Calculated properties

Formula; Case; Theory; Remark; Result
non-crystalline Al₃O₃N; one triplet O2 molecule; transition-state theory on rev-vdW-DF2 on r2SCAN+rVV10 geometries; "not checked against measurements; a learned potential made the glass; the search can miss sites where the gas takes an electron or reacts; for the intact gas, which may also react with the glass; may be too low, as a cell with no path isn't counted; uncertain by an order of magnitude or more; a real film may be far more permeable; in some cells the gas reacts beyond the saddle, or the gas is partly an ion, which semilocal DFT favours, or some of the gas's spin passes to the glass, or the barrier is only a lower bound for its path, or a lower path may be missing"; "decadic logarithm of the gas permeability coefficient in mol/(m s Pa), low-concentration limit, 25 °C, median of 4 model cells -91.3; decadic logarithm of the gas permeability coefficient in mol/(m s Pa), low-concentration limit, 200 °C, median of 4 model cells -63.5; decadic logarithm of the gas permeability coefficient in mol/(m s Pa), low-concentration limit, 400 °C, median of 4 model cells -49.3"
amorphous HfAl2O5; one N2 molecule; transition-state theory on r2SCAN+rVV10; "not checked against measurements; a learned potential made the glass; for the intact gas, which may also react with the glass; uncertain by an order of magnitude or more; a real film may be far more permeable; in some cells the gas is partly an ion, which semilocal DFT favours, or one of the path's saddles is unconfirmed, so the barrier may be too low, or a lower path may be missing, or the gas reacts beyond the saddle"; "decadic logarithm of the gas permeability coefficient in mol/(m s Pa), low-concentration limit, 25 °C, median of 5 model cells -95.4; decadic logarithm of the gas permeability coefficient in mol/(m s Pa), low-concentration limit, 200 °C, median of 5 model cells -66.1; decadic logarithm of the gas permeability coefficient in mol/(m s Pa), low-concentration limit, 400 °C, median of 5 model cells -51.2"
non-crystalline GeS₂; one CO2 molecule; transition-state theory on r2SCAN on r2SCAN+rVV10 geometries; "not checked against measurements; a learned potential made the glass; may hold only below about 10^5 Pa; uncertain by an order of magnitude or more; a real film may be far more permeable; in some cells the barrier is only a lower bound for its path"; decadic logarithm of the gas permeability coefficient in mol/(m s Pa), low-concentration limit, 25 °C, median of 5 model cells -26.4
non-crystalline SnO₂; one N2 molecule, at one cell's bottleneck, centred 1.64 Å from the nearest atom of the undisturbed glass, closest contact N to O 2.26 Å; transition-state theory on r2SCAN+rVV10; "not checked against measurements; a learned potential made the glass; for the intact gas, which may also react with the glass; what the saddle joins is unconfirmed; the top is approximate, as no saddle converged; uncertain by an order of magnitude or more; a real film may be far more permeable"; "base-10 logarithm of the gas permeability of that cell in mol/(m·s·Pa) at 25 °C in the dilute limit -77.3; base-10 logarithm of the gas permeability of that cell in mol/(m·s·Pa) at 200 °C in the dilute limit -54.5; base-10 logarithm of the gas permeability of that cell in mol/(m·s·Pa) at 400 °C in the dilute limit -43.0"
amorphous TiSi2O6; one NO molecule, at one cell's bottleneck, in a ring of 3 Ti, 4 Si and 7 O atoms, centred 1.97 Å from the nearest atom of the undisturbed glass, closest contact N to O 2.40 Å; transition-state theory on r2SCAN+rVV10; "not checked against measurements; a learned potential made the glass; the search can miss sites where the gas takes an electron or reacts; may hold only below about 10^5 Pa; uncertain by an order of magnitude or more; a real film may be far more permeable"; base-10 logarithm of the gas permeability of that cell in mol/(m·s·Pa) at 25 °C in the dilute limit -25.4
non-crystalline Y₂Si₂O₇; one N2 molecule; transition-state theory on PBE0-D3(BJ) on r2SCAN+rVV10 geometries; "not checked against measurements; a learned potential made the glass; uncertain by an order of magnitude or more; a real film may be far more permeable; in some cells a lower path may be missing"; "decadic logarithm of the gas permeability coefficient in mol/(m s Pa), low-concentration limit, 25 °C, median of 5 model cells -73.1; decadic logarithm of the gas permeability coefficient in mol/(m s Pa), low-concentration limit, 200 °C, median of 5 model cells -51.9; decadic logarithm of the gas permeability coefficient in mol/(m s Pa), low-concentration limit, 400 °C, median of 5 model cells -41.1; decadic logarithm of the gas permeability coefficient in mol/(m s Pa), low-concentration limit, 900 °C, median of 5 model cells -30.1"
amorphous CaMgSi2O6; one H2O molecule, at one cell's bottleneck, centred 1.51 Å from the nearest atom of the undisturbed glass, closest contact H to O 1.24 Å; transition-state theory on r2SCAN+rVV10; "not checked against measurements; a learned potential made the glass; bonds of the glass change; may hold only below about 10^-7 Pa; for the intact gas, which may also react with the glass; the gas reacts beyond the saddle; a lower path may be missing; uncertain by an order of magnitude or more; a real film may be far more permeable"; base-10 logarithm of the gas permeability of that cell in mol/(m·s·Pa) at 25 °C in the dilute limit -28.6
amorphous La2Si2O7; one Ar atom, at one cell's bottleneck, centred 1.72 Å from the nearest atom of the undisturbed glass, closest contact Ar to O 2.69 Å; transition-state theory on r2SCAN+rVV10; "not checked against measurements; a learned potential made the glass; bonds of the glass change; what the saddle joins is unconfirmed; the top is approximate, as no saddle converged; uncertain by an order of magnitude or more; a real film may be far more permeable"; "base-10 logarithm of the gas permeability of that cell in mol/(m·s·Pa) at 25 °C in the dilute limit -60.7; base-10 logarithm of the gas permeability of that cell in mol/(m·s·Pa) at 200 °C in the dilute limit -43.5; base-10 logarithm of the gas permeability of that cell in mol/(m·s·Pa) at 400 °C in the dilute limit -34.8; base-10 logarithm of the gas permeability of that cell in mol/(m·s·Pa) at 900 °C in the dilute limit -25.9"